{"compound": "AlSeBr", "space_group": "P3m1", "method": "r2SCAN+rVV10", "net moment [μB per atom]": 0.00}
{"compound": "Rh-Pt-Al compound RhPtAl₂", "space_group": "No. 225", "method": "DFT (PBEsol)", "net moment [μB per atom]": 0.00}